First-principles data

crystal  case  functional  remark  thermochemical threshold energy at 0 K [eV]
gas-phase dissociative ionization e⁻ + NbCl4(NHtBu) → NbCl3(NHtBu) + Cl⁺ + 2 e⁻  -  r2SCAN-D4//ωB97X-D3(BJ)  not checked against measurements  16.18
gas-phase dissociative ionization e⁻ + MgH(NEt2) → MgH + NEt2⁺ (rearranged) + 2 e⁻  -  PBE0-D3(BJ)//ωB97X-D3(BJ)  not checked against measurements  8.02
gas-phase dissociative ionization e⁻ + SnH3(hmds) → SnH2(hmds) + H⁺ + 2 e⁻  hmds: bis(trimethylsilyl)amido  PBE0-D3(BJ)//ωB97X-D3(BJ)  not checked against measurements  16.64
gas-phase ion-pair formation e⁻ + Pt(OH)(hfac) → Pt(hfac)⁺ + OH⁻ + e⁻  hfac: hexafluoroacetylacetonato  r2SCAN-D4//ωB97X-D3(BJ)  not checked against measurements  9.99
the gas-phase dissociative electron attachment e⁻ + PtCl2(tmeda) → PtCl2⁻ + tmeda  tmeda: tetramethylethylenediamine  PBE0-D3(BJ)//ωB97X-D3(BJ)  not checked against measurements  -0.17
gas-phase dissociative ionization e⁻ + ZrF4(NCMe) → ZrF3(NCMe)⁺ + F + 2 e⁻  NCMe: acetonitrile  CCSD(T)//ωB97X-D3(BJ)  not checked against measurements  12.39
gas-phase dissociative electron attachment e⁻ + TiCp(NMe2) → Ti(NMe2) + Cp⁻  -  CCSD(T)//ωB97X-D3(BJ)  not checked against measurements; a ground state's spin is unsure  2.81
gas-phase dissociative electron attachment e⁻ + Ti(NMe2)3(SMe) → Ti(NMe2)2(SMe) + NMe2⁻  -  ωB97M-V//ωB97X-D3(BJ)  not checked against measurements  2.80